Calculated properties

Task: estimate the GGA-PBEsol result for NiPdZn2As2 (space group P-4m2) (+1.5% uniaxial strain along [100]).
Answer: mean atomic volume 15.9 Å³ per atom

Q: What does optB86b-vdW give for tetragonal MgZr2Sn (space group P4/mmm) (remark: without LO-TO splitting)?
A: The highest Γ-point phonon frequency is 265 1/cm.

Q: What does LDA give for tetragonal aluminium (Al) (space group I4/mmm)?
A: The density of states within about 0.2 eV of the Fermi energy is 0.426 states/eV per atom.

Q: What does r²SCAN give for spinel ZnGa2O4 (space group Fd-3m)?
A: The E_form is -2.01 eV atom⁻¹.

Task: estimate the PET-OMat-S (machine-learned potential) result for tetragonal MgCdSn2As4 (space group I-4).
Answer: bulk modulus 45 GPa

Q: What does r²SCAN give for monoclinic Cs2Al2N2S (space group C2/m) (remark: doubtful)?
A: The hole effective mass (harmonic mean over directions) is 0.978 m_0.

Task: estimate the PBEsol+SOC result for tetragonal CoRh2Pt (space group I-4m2).
Answer: magnetic moment 0.59 μB/atom

Q: What does GGA-PBEsol give for rhombohedral In3BPSb3 (space group R3m)?
A: The bulk modulus is 54 GPa.